Calculated properties

Calculations on Na6P4Pb3S16 (#160) with r2SCAN meta-GGA yield a mean force-constant self-term for Na of 25 N/m, a mean force-constant self-term for Pb of 64 N/m, a mean force-constant self-term for P of 362 N/m and a mean force-constant self-term for S of 135 N/m. Calculations on A15 SbTa3 with r2SCAN meta-GGA yield a mean force-constant self-term for Ta of 217 N/m and a mean force-constant self-term for Sb of 198 N/m. Calculations on Ge2Pd2Sr (#139) with r2SCAN meta-GGA yield a mean force-constant self-term for Sr of 68 N/m, a mean force-constant self-term for Pd of 83 N/m and a mean force-constant self-term for Ge of 111 N/m. With r2SCAN meta-GGA, we obtain for lithium gallium nitride (Li3GaN2) (#206) a mean force-constant self-term for Li of 90 N/m, a mean force-constant self-term for Ga of 276 N/m and a mean force-constant self-term for N of 207 N/m. Calculations on Mg4AgZn (I422) with r2SCAN meta-GGA yield a mean force-constant self-term for Mg of 53 N/m, a mean force-constant self-term for Ag of 80 N/m and a mean force-constant self-term for Zn of 74 N/m. Calculations on MoO6Sc2 (#136) with r2SCAN meta-GGA yield a mean force-constant self-term for Sc of 222 N/m, a mean force-constant self-term for Mo of 507 N/m and a mean force-constant self-term for O of 205 N/m. With r2SCAN meta-GGA, we obtain for GeN4Sr4 (#15) a mean force-constant self-term for Sr of 114 N/m, a mean force-constant self-term for Ge of 341 N/m and a mean force-constant self-term for N of 151 N/m. Calculations on As2FeO8Sc (#119) with r2SCAN+U yield a mean force-constant self-term for Fe of 146 N/m, a mean force-constant self-term for Sc of 233 N/m, a mean force-constant self-term for As of 771 N/m and a mean force-constant self-term for O of 274 N/m. Calculations on SSc2Si (#166) with r2SCAN meta-GGA yield a mean force-constant self-term for Sc of 120 N/m, a mean force-constant self-term for Si of 150 N/m and a mean force-constant self-term for S of 116 N/m. With r2SCAN meta-GGA, we obtain for Ag2HgS4Si (#31) a mean force-constant self-term for Ag of 46 N/m, a mean force-constant self-term for Hg of 61 N/m, a mean force-constant self-term for Si of 278 N/m and a mean force-constant self-term for S of 145 N/m. With r2SCAN+rVV10, we obtain for InPSeS3 (P1) a mean force-constant self-term for In of 147 N/m, a mean force-constant self-term for P of 350 N/m, a mean force-constant self-term for Se of 137 N/m and a mean force-constant self-term for S of 154 N/m. With r2SCAN meta-GGA, we obtain for chalcopyrite AgAlS2 (I-42d) a mean force-constant self-term for Ag of 44 N/m, a mean force-constant self-term for Al of 203 N/m and a mean force-constant self-term for S of 156 N/m. Calculations on Heusler GaNi2Zr with r2SCAN meta-GGA yield a mean force-constant self-term for Ni of 64 N/m, a mean force-constant self-term for Zr of 193 N/m and a mean force-constant self-term for Ga of 111 N/m. Calculations on CrNb2S6 (C2/m) with r2SCAN+rVV10 yield a mean force-constant self-term for Cr of 176 N/m, a mean force-constant self-term for Nb of 156 N/m and a mean force-constant self-term for S of 149 N/m. With r2SCAN+rVV10, we obtain for ScInSe2 (R-3m) a mean force-constant self-term for Sc of 107 N/m, a mean force-constant self-term for In of 21 N/m and a mean force-constant self-term for Se of 84 N/m. Calculations on montroydite (mercuric oxide) with r2SCAN+rVV10 yield a mean force-constant self-term for Hg of 212 N/m and a mean force-constant self-term for O of 165 N/m. With r2SCAN meta-GGA, we obtain for CaO12S3Ti (#161) a mean force-constant self-term for Ca of 148 N/m, a mean force-constant self-term for Ti of 361 N/m, a mean force-constant self-term for S of 1229 N/m and a mean force-constant self-term for O of 373 N/m. With r2SCAN meta-GGA, we obtain for AlCu2MnSe4 (#82) a mean force-constant self-term for Cu of 74 N/m, a mean force-constant self-term for Mn of 113 N/m, a mean force-constant self-term for Al of 154 N/m and a mean force-constant self-term for Se of 133 N/m. With r2SCAN meta-GGA, we obtain for YScS3 (Pnma) a mean force-constant self-term for Y of 111 N/m, a mean force-constant self-term for Sc of 146 N/m and a mean force-constant self-term for S of 115 N/m. With r2SCAN meta-GGA, we obtain for MgO10P2Ti2 (#14) a mean force-constant self-term for Mg of 175 N/m, a mean force-constant self-term for Ti of 446 N/m, a mean force-constant self-term for P of 1002 N/m and a mean force-constant self-term for O of 337 N/m. With r2SCAN meta-GGA, we obtain for AlCa2GeP (#11) a mean force-constant self-term for Ca of 72 N/m, a mean force-constant self-term for Al of 132 N/m, a mean force-constant self-term for Ge of 106 N/m and a mean force-constant self-term for P of 106 N/m. With r2SCAN meta-GGA, we obtain for Al8EuFe4 (#139) a mean force-constant self-term for Eu of 138 N/m, a mean force-constant self-term for Fe of 157 N/m and a mean force-constant self-term for Al of 121 N/m. Calculations on Ac2I2Si (#166) with r2SCAN+rVV10 yield a mean force-constant self-term for Ac of 92 N/m, a mean force-constant self-term for Si of 83 N/m and a mean force-constant self-term for I of 41 N/m. Calculations on (C8H14N2)Br2 (#2) with r2SCAN+rVV10 yield a mean force-constant self-term for C of 795 N/m, a mean force-constant self-term for H of 236 N/m, a mean force-constant self-term for N of 931 N/m and a mean force-constant self-term for Br of 35 N/m. Calculations on Ba3TeSe2 (P-3m1) with r2SCAN+rVV10 yield a mean force-constant self-term for Ba of 65 N/m, a mean force-constant self-term for Te of 62 N/m and a mean force-constant self-term for Se of 55 N/m. Calculations on Pd7Cu (Fm-3m) with r2SCAN meta-GGA yield a mean force-constant self-term for Pd of 147 N/m and a mean force-constant self-term for Cu of 75 N/m. With r2SCAN meta-GGA, we obtain for CuGe2Zr (#129) a mean force-constant self-term for Zr of 163 N/m, a mean force-constant self-term for Cu of 102 N/m and a mean force-constant self-term for Ge of 130 N/m. Calculations on Ga2GeS (#122) with r2SCAN meta-GGA yield a mean force-constant self-term for Ga of 136 N/m, a mean force-constant self-term for Ge of 193 N/m and a mean force-constant self-term for S of 115 N/m. Calculations on AlBiSe (#11) with r2SCAN+rVV10 yield a mean force-constant self-term for Bi of 105 N/m, a mean force-constant self-term for Al of 135 N/m and a mean force-constant self-term for Se of 118 N/m. With r2SCAN+U, we obtain for CsF4V (#13) a mean force-constant self-term for Cs of 37 N/m, a mean force-constant self-term for V of 395 N/m and a mean force-constant self-term for F of 118 N/m. With r2SCAN meta-GGA, we obtain for CaO6RuSn (#163) a mean force-constant self-term for Ca of 93 N/m, a mean force-constant self-term for Sn of 350 N/m, a mean force-constant self-term for Ru of 560 N/m and a mean force-constant self-term for O of 191 N/m. Calculations on Ba2O6SnZr (#225) with r2SCAN meta-GGA yield a mean force-constant self-term for Ba of 101 N/m, a mean force-constant self-term for Zr of 358 N/m, a mean force-constant self-term for Sn of 415 N/m and a mean force-constant self-term for O of 168 N/m.